Computed values

Task: estimate the r²SCAN result for a single silicon impurity atom in RhZr (space group Pnma, no. 62) (remark: it replaces Rh; with a chemical potential of -1.72 eV for the replaced atom).
Answer: solution energy referenced to the solute's elemental chemical potential -1.01 eV

Task: estimate the r²SCAN result for a single phosphorus impurity atom in WGe₂ (space group I4/mmm, no. 139) (remark: it replaces Ge; with a chemical potential of 0.0 eV for the replaced atom).
Answer: solution energy referenced to the solute's elemental chemical potential -0.18 eV